Calculated properties

a free-standing (001) film of 6 cation layers cut from polar orthorhombic (Pca21) HfO2, polar axis c, with 1 × (O replaced by NH) on each face per 26 Å² cell, faces named by its polarization as cut by LDA on r2SCAN+rVV10 geometries (remark: not checked against measurements; the film left that phase as it relaxed, and what it became depends on the search) -> excess energy per surface area (mean of both faces, relative to the crystal and free NH3 and H2O at 0 K) 2.465 J/m², energy relative to the bulk monoclinic (P21/c) phase and free NH3 and H2O at 0 K 720.4 meV per cation
the reaction CH3CCHC(CH3)O* → CH3CCHCCH3* + O* on Al/Rh-terminated RhAl(110) by harmonic transition-state theory on RPBE//rev-vdW-DF2 -> log10 of the forward rate constant in s⁻¹ (200 °C) 5.6, log10 of the forward rate constant in s⁻¹ (300 °C) 6.8, log10 of the forward rate constant in s⁻¹ (400 °C) 7.7, log10 of the backward rate constant in s⁻¹ (300 °C, per site at unit coverages) 3.5
a-Si3N4 with 4.3 NH2/nm² and 4.3 NH/nm², reaction N-H* + MoCp2H2 → N-MoH(C5H5)2* + H2 (MoCp2H2 = bis(cyclopentadienyl)dihydridomolybdenum) at a full inhibitor layer of acetylacetone (enol) (bound by Hacac + NH2* → C5H7O2* + NH3; 3.4 per nm²), less one molecule per cell,, supercell area of 1.16 nm² by optB88-vdW//r2SCAN+rVV10 (remark: not checked against measurements; its edge-sharing tetrahedra may be unusually reactive; one patch of a glass that a learned potential made; the separated products may be too high; the slab has a lower form) -> reaction energy (from the separated reactants to the separated products) 0.67 eV
non-crystalline In–Ga–Zn oxide with [In]:[Ga]:[Zn] = 2:2:1, O atom (bonded to 2 In and 2 Zn; to 3 In and 1 Zn without the defect; 2.51 Å from the defect) at interstitial H (charge -1; as H on metal; nearest metals Zn at 1.9 Å, In at 1.9 Å, In at 2.1 Å, In at 3.2 Å and In at 3.3 Å) by DFT-r2SCAN (remark: not checked against measurements; a learned potential made the glass; usually not the lowest form at this charge; without the cell's charged background, about 0.2 eV higher per unit of positive charge; with the core hole its sign may differ) -> initial-state O 1s binding-energy shift (relative to its element's mean in the defect-free film) -0.81 eV, initial-state O 1s binding-energy shift (relative to the same atom without the defect) -0.12 eV
gas-phase reaction Hf(CF3)(NMe2)3 → Hf(NMe2)3 + CF3 by PBE0-D3(BJ) -> Hf-C distance to the leaving ligand in the reactant 2.320 Å, total Wiberg-Mayer bond order to the leaving ligand 0.65, relaxed force constant of the bond that breaks 158 N/m, Bader charge on the leaving ligand in the reactant -0.71 e, electronic dissociation energy to unrelaxed fragments 388 kJ/mol
the gas-phase ion-pair formation e⁻ + SnF2(OH) → SnF2⁺ + OH⁻ + e⁻ by PBE0-D3(BJ)//ωB97X-D3(BJ) (remark: not checked against measurements) -> thermochemical threshold energy at 0 K 10.96 eV
an O vacancy with added H near the interface of amorphous Al2O3 on bixbyite In2O3(001), 0.1 Å into the amorphous Al2O3 from interface 1 by DFT-r2SCAN (remark: one site in one model; shallow levels aren't counted; the passivant doesn't stay bonded at the defect) -> stable charge across the gap of bixbyite In2O3 3 e
dried a-SiO2 with strained, exposed Si sites and 1.4 free OH/nm², (dimethylamino)trimethylsilane adsorbed, in-plane cell area 1.45 nm², pressure of the gas 10 Pa by transition-state theory on optB88-vdW//r2SCAN+rVV10 (remark: not checked against measurements; one patch of a glass that a learned potential made; the slab has a lower form) -> log10 of the equilibrium fractional coverage by the intact molecule, ignoring reactions (250 °C) 0.0
clean (111) facet of Cu, reaction HfCp(NMe2)3 → Hf(C5H5)(NMe2)2* + NMe2* (HfCp(NMe2)3 = (cyclopentadienyl)tris(dimethylamido)hafnium) at a full inhibitor layer of diethyl sulfide (bound by Et2S → C4H9S* + ½ H2; 2.7 per nm²), less one molecule per cell,, supercell area of 1.48 nm² by optB88-vdW//r2SCAN+rVV10 (remark: not checked against measurements; an unconfirmed saddle; the inhibitors move aside, over an unknown barrier) -> transition-state energy (relative to the separated reactants) 0.49 eV, activation barrier (from the adsorbed state) 1.67 eV, shift of the transition-state energy by the inhibitor (inhibited less uninhibited surface, each at its best site) 0.89 eV
gas-phase ion-pair formation e⁻ + ZnMe(dmae) → Zn(dmae)⁺ + CH3⁻ + e⁻, dmae: 2-dimethylaminoethoxo by PBE0-D3(BJ)//ωB97X-D3(BJ) (remark: not checked against measurements) -> thermochemical threshold energy at 0 K 9.76 eV
hydroxyl-covered wurtzite ZnO(0001) (bridging OH coverage 5.6 nm⁻²), inhibitor layer of aniline (bound by aniline + OH* → C6H6N* + H2O), supercell area of 1.44 nm² by optB88-vdW//r2SCAN+rVV10 (remark: r2SCAN+rVV10 missed its lab check on layers' densities and losses; the full layer is unfavourable at 200 °C and 100 Pa) -> saturation coverage (until sites run out or further molecules gain over 0.8 eV less than the first) 4.9 molecules per nm²
bare InP(001)(2×4) mixed-dimer surface, reaction H2O(g) → OH* + H* (dissociative adsorption; OH goes to the In atom and H to the P atom) at the two atoms of one dimer (bare In and bare P), surface supercell of 2.77 nm² by RPBE//r2SCAN+rVV10 (remark: r2SCAN+rVV10 missed its lab check on barriers) -> activation barrier (from the adsorbed state) 0.87 eV, transition-state energy (relative to the separated reactants) 0.66 eV, reverse barrier 0.80 eV
O vacancy with extra NH, near the a-HfO2/a-InGaZn4O7 interface, 0.6 Å from interface 1 on the amorphous InGaZn4O7 side by DFT-r2SCAN (remark: one site in one model; a metastable level in HSE06; the glass itself may hold the carrier; the passivant doesn't stay bonded at the defect; the same calculation in HSE06 missed its lab check) -> transition level above valence band of amorphous InGaZn4O7 (+3/+2) 1.09 eV, transition level above valence band of amorphous InGaZn4O7 (+2/+1) 0.27 eV
Si(100)-(2×1):H with H–Si–Si–H dimers, Cl atom (in Cl2P; bonded to P; one of 2 alike) of reacted PCl3 (split into Cl2P (on Si) and Cl (on Si)), surface coverage 0.85 nm⁻² by PBEsol ΔSCF on r2SCAN+rVV10 geometries (remark: not checked against measurements; other products may be lower) -> core-level Cl 2p3/2 binding-energy shift (relative to Cl bonded to P in gaseous PCl3) -2.25 eV
zincblende SiGe, Si_i defect, ordered alloy, lowest-energy configuration for each charge state by DFT-HSE06 (remark: not checked against measurements) -> relaxation volume (charge +2, Fermi level at the valence band top) 16.3 Å³, relaxation volume (charge +2, Fermi level at the conduction band bottom) 10.7 Å³, slope of the formation energy with tensile biaxial strain in the (001) plane (charge +2, Fermi level at the valence band top) -112 meV/%, slope of the formation energy with tensile strain under uniaxial stress along [110] (charge +2, Fermi level at the valence band top) -54 meV/%
CHNH2 adsorbed on Si-terminated PtSi(011) (axes b < a < c) by r2SCAN+rVV10//rev-vdW-DF2 (remark: the same calculation in rev-vdW-DF2 missed its lab check) -> formation energy (against CH4(g), NH3(g) and H2(g)) 1.00 eV
reduced-density amorphous InGaZnO4 (ρ = 5.24 g cm⁻³), O atom (neighbours Ga at 1.80 Å (which has 3 O), Zn at 1.93 Å (4 O), Zn at 1.95 Å (4 O); 2.88 Å from the defect) at an O vacancy holding two H (charge 0; as two H on metals; the missing O was bonded to 2 Ga and 1 Zn; nearest metals Ga at 1.7 Å, Ga at 1.9 Å, Zn at 3.4 Å, In at 3.9 Å and Ga at 4.1 Å) by LAK ΔSCF on r2SCAN geometries (remark: not checked against measurements; a learned potential made the glass) -> core-level O 1s binding-energy shift (relative to its element's mean in the defect-free film) -0.33 eV
otherwise H-covered GaN(0001), reaction AlCH3(g) + NH2* → NH(AlH(CH3))* (insertion in a surface bond) at a surface Ga atom, H on three top atoms in four, a neighbouring Ga bears H, 1.05 nm² cell by transition-state theory on r2SCAN+rVV10 (remark: not checked against measurements; a higher saddle may lie on the way; the surface rearranged as it relaxed) -> log10 of the rate constant of crossing the barrier in s⁻¹ (from the adsorbed state, 700 °C) 3.4, log10 of the rate constant of crossing the barrier in s⁻¹ (from the adsorbed state, 900 °C) 5.1, log10 of the rate constant of crossing the barrier in s⁻¹ (from the adsorbed state, 1100 °C) 6.2
amorphous TiO2 with 4.1×10¹⁴ OH/cm², H2 adsorbed on a full inhibitor layer of 3-hexyne (bound by hexyne + H* → C6H11*; 2.7 per nm²), in-plane cell area 1.46 nm², pressure of the gas 10 Pa by transition-state theory on r2SCAN+rVV10 (remark: this method missed its lab check on layers' densities and losses; one patch of a glass that a learned potential made) -> log10 of the equilibrium fractional coverage by the intact molecule, ignoring reactions (250 °C) -7.8
gaseous TaCl3(NEtMe), name: trichloro(ethylmethylamido)tantalum by B2GP-PLYP-D3(BJ)//ωB97X-D3(BJ) (remark: not checked against measurements; a ground state's spin is unsure) -> adiabatic electron affinity 0.97 eV, anion vertical detachment energy 1.55 eV
Cl–As pair (neutral atoms, isolated), lowest-energy electronic solution found, vs. two non-interacting atoms by scalar-relativistic r2SCAN (remark: not checked against measurements) -> interaction energy (1.1 Å apart) 62.72 eV, interaction energy (1.2 Å apart) 39.76 eV, interaction energy (1.3 Å apart) 24.21 eV, interaction energy (1.4 Å apart) 13.87 eV, interaction energy (1.5 Å apart) 7.119 eV, interaction energy (1.6 Å apart) 2.774 eV
bixbyite Sc2O3, P_i defect by DD-RSH-CAM (remark: a lower state may be missing; the guest may have taken a host atom's site; this method missed its lab check) -> lowest stable charge -3 e
the reaction CH4* → CH3* + H* on Si/Ti-terminated C54-TiSi2(131) (axes a < b < c) by rev-vdW-DF2 -> C-H distance in the transition state (breaking bond) 1.75 Å, magnitude of the transition state's imaginary frequency (rigid slab) 535 cm-1, net Bader charge on the adsorbate in the transition state -0.68 e, zero-point correction to the forward barrier -0.19 eV
gaseous ScCl, name: scandium monochloride by ωB97M-V//ωB97X-D3(BJ) (remark: not checked against measurements) -> anion vertical detachment energy 1.23 eV
gaseous LaH(NHMe)2, name: hydridobis(methylamido)lanthanum by ωB97X-D3(BJ) -> zero-point energy 3.000 eV
gas-phase dissociation CrCp2⁺ → CrCp⁺ + Cp by ωB97M-V//ωB97X-D3(BJ) (remark: not checked against measurements) -> dissociation energy at 0 K 4.65 eV
anatase-type TiO2 doped with 1 Ti-site Ba and 2 O-site F per 8 formula units, minimum-energy configuration among those examined, no residual stress, sp. gr. P-42m by r2SCAN+rVV10 (remark: not checked against measurements) -> share of O in the valence band edge 0.92, share of F in the valence band edge 0.05, share of Ti in the conduction band edge 0.98
reaction SiHCH2CHCH2(a) → SiCH2CHCH2(a) + H(a) on RhSi(011) in the MnP structure with Si termination (axes b < a < c) by rev-vdW-DF2 (remark: not checked against measurements) -> reaction energy (each species adsorbed separately) 0.09 eV
RuAl(001)/BaTiO3(001)/RuAl(001) capacitor (P4mm film, Ru-terminated electrodes) under short-circuit boundary conditions, 16 cation planes thick, ending in TiO2 below and BaO above, CsCl-type RuAl strained to fit the film, abrupt single-domain model, polarized toward the top interface by RPBE on r2SCAN+rVV10 geometries (remark: the same calculation in HSE06 missed its lab check; the electrode is strained by up to 5.9%; carriers spilled into the film in r2SCAN+rVV10, so barriers and fields reflect a pinned band edge, not the interface) -> electron barrier (interface that the polarization points away from) 0.49 eV, electron barrier (interface that the polarization points toward) -0.15 eV, hole barrier (interface that the polarization points away from) 1.40 eV, hole barrier (interface that the polarization points toward) 2.04 eV
decomposition CHCHCHC* → CCHCHC* + H* over Al-terminated γ-TiAl(110) by rev-vdW-DF2 (remark: not checked against measurements) -> reaction energy (each species adsorbed separately) -0.34 eV
(1 0 1)-oriented NbAl3 surface in I4/mmm, no. 139, outer planes as cut: Al/Nb/Al/Al at depths of 0.0/0.9/1.8/2.6 Å, axes: 3.8 × 3.8 × 8.6 Å by rev-vdW-DF2 (remark: not checked against measurements) -> surface energy (at mid-range chemical potentials) 2.5 J/m2, surface energy (Al-poor limit) 2.4 J/m2, surface energy (Al-rich limit) 2.6 J/m2
cyclo[CH2CH2CH2CHCH](ads) → cyclo[CH2CH2CHCHCH](ads) + H(ads) over Al-terminated RuAl (100) by rev-vdW-DF2 (remark: not checked against measurements) -> reaction energy (each species adsorbed separately) 0.23 eV